Calculated properties

compound & symmetry & theory & result \\
\hline
Yb$_{4}$Rh$_{7}$As$_{6}$ & Im$\bar{3}$m & r2SCAN & mean Bader basin volume (Yb) 13.9 Å³; mean Bader basin volume (Rh) 17.4 Å³; mean Bader basin volume (As) 18.5 Å³ \\
NiPdGe$_{2}$ & P2$_{1}$/m & r2SCAN & mean Bader basin volume (Ni) 12.2 Å³; mean Bader basin volume (Pd) 16.7 Å³; mean Bader basin volume (Ge) 15.0 Å³ \\
YAu2Zn9 & I41/amd & r2SCAN & mean Bader basin volume (Y) 17.3 Å³; mean Bader basin volume (Au) 21.7 Å³; mean Bader basin volume (Zn) 14.6 Å³ \\
BaAl2TiO6 & C2/c & r2SCAN & mean Bader basin volume (Ba) 24.8 Å³; mean Bader basin volume (Al) 3.5 Å³; mean Bader basin volume (Ti) 8.5 Å³; mean Bader basin volume (O) 16.6 Å³ \\